First-principles data

formula & symmetry & case & method & remark & result \\
\hline
ilmenite-type LiNbO3 & R-3 & Ni substituting for Li, 1 in 8 & optB88-vdW & - & total magnetization of the cell 1 μB; largest atomic spin magnetic moment 1.082 μB \\
anatase TiO2 & I41/amd, no. 141 & H substituting for O, x_H = 12.5% & r²SCAN & - & total magnetization of the cell 0.967 μB; largest atomic spin magnetic moment 0.238 μB \\
ordered Mg0.2Cd0.4Hg0.4S & Imm2, no. 44 & neutral missing Hg atom (site 2 of 2), periodic cell with 30 atoms & r2SCAN+D4 & doubtful: the moment doesn't fit the electron count, so bands are partly filled on this k-mesh & total magnetization of the cell 1.521 μB; largest atomic spin magnetic moment 0.194 μB \\
wurtzite CdS & P63mc & Ge substituting for S, 1 in 24 & DFT-LDA & - & total magnetization of the cell 2 μB; largest atomic spin magnetic moment 1.040 μB \\
BeSe & P4/nmm, no. 129 & neutral H in an interstitial position, periodic cell with 64 atoms & rVV10 & - & total magnetization of the cell 1 μB; largest atomic spin magnetic moment 0.606 μB \\
IrFr3F6 & Fm-3m, no. 225 & neutral Ir interstitial, periodic cell with 30 atoms & r2SCAN+D3(BJ) & - & total magnetization of the cell 1 μB \\
Mg2SiO4 & Cmc21, no. 36 & Nb substituting for Si, sublattice concentration 1/6 & DFT-LDA & - & total magnetization of the cell 0.999 μB; largest atomic spin magnetic moment 0.649 μB \\
ZrSiO4 & I41/amd & Sb substituting for Si, 1 in 6 & WC & doubtful & total magnetization of the cell 0.373 μB; largest atomic spin magnetic moment 0.102 μB \\
Zn5MgTe6 & P3m1, no. 156 & Al substituting for Zn (site 2 of 5), sublattice concentration 1/15 & r²SCAN & doubtful & total magnetization of the cell 0.012 μB; largest atomic spin magnetic moment 0.001 μB \\
shortite Ca2Na2C3O9 & - & Cl substituting for O (site 3 of 4), x_Cl = 5.56% & r2SCAN+D3(BJ) & - & total magnetization of the cell 1 μB; largest atomic spin magnetic moment 0.218 μB \\
Sr2Fe3O3S2 & Pbam & neutral Sr vacancy, 40-atom cell & HSE03 & - & total magnetization of the cell 50 μB; largest atomic spin magnetic moment 3.750 μB \\
GaBa2LiS4 & P21/m, no. 11 & Br substituting for S (site 1 of 3), sublattice concentration 1/16 & DFT-LDA & - & total magnetization of the cell 0.999 μB; largest atomic spin magnetic moment 0.249 μB \\
Al3AgTi2 & R-3m, no. 166 & neutral missing Ag atom, periodic cell with 24 atoms & r²SCAN & doubtful & total magnetization of the cell 8.32 μB; largest atomic spin magnetic moment 1.103 μB \\
Cu2BeI4 & I-42m, no. 121 & Pt substituting for Cu, sublattice concentration 1/10 & GGA-PBEsol & - & total magnetization of the cell 0.981 μB; largest atomic spin magnetic moment 0.394 μB \\
Li8N2Te & I41md, no. 109 & As substituting for Te, sublattice concentration 1/4 & HSE & doubtful & total magnetization of the cell 0.250 μB; largest atomic spin magnetic moment 0.041 μB \\
Al3As2Sb & P63mc, no. 186 & neutral missing Al atom (next to 4 As), periodic cell with 48 atoms & TPSS & doubtful: the moment doesn't fit the electron count, so bands are partly filled on this k-mesh & total magnetization of the cell 0.778 μB; largest atomic spin magnetic moment 0.187 μB \\
wurtzite GaN & P63mc & Cu substituting for Ga, 1 in 18 & GGA-PBEsol & - & total magnetization of the cell 2 μB; largest atomic spin magnetic moment 0.655 μB \\
ZrSnCl6 & R-3, no. 148 & Al substituting for Sn, sublattice concentration 1/4 & BEEF-vdW & - & total magnetization of the cell 0.998 μB; largest atomic spin magnetic moment 0.194 μB \\
anti-B-sesquioxide-type Mg3N2 & - & neutral missing Mg atom (site 4 of 5), periodic cell with 45 atoms & r²SCAN & - & total magnetization of the cell 2 μB; largest atomic spin magnetic moment 0.452 μB \\
orthorhombic SiS2 & Ibam & Cu substituting for Si, 1 in 12 & rVV10 & - & total magnetization of the cell 1 μB; largest atomic spin magnetic moment 0.190 μB \\
Zn2MgSe2Te & P21, no. 4 & neutral H in an interstitial position, periodic cell with 24 atoms & GGA-PBEsol & doubtful & total magnetization of the cell 0.344 μB; largest atomic spin magnetic moment 0.037 μB \\
PdFr2Br6 & Fm-3m, no. 225 & Cu substituting for Pd, sublattice concentration 1/4 & GGA-PBEsol & doubtful: the moment doesn't fit the electron count, so bands are partly filled on this k-mesh & total magnetization of the cell 1.19 μB; largest atomic spin magnetic moment 0.322 μB \\
HPN2 & P212121, no. 19 & neutral missing N atom (2-fold site), periodic cell with 32 atoms & LAK & - & total magnetization of the cell 1 μB; largest atomic spin magnetic moment 0.237 μB \\
H4MnAs3NS6 & R3, no. 146 & C substituting for N, sublattice concentration 1/4 & GGA-PBEsol & - & total magnetization of the cell 19 μB; largest atomic spin magnetic moment 4.144 μB \\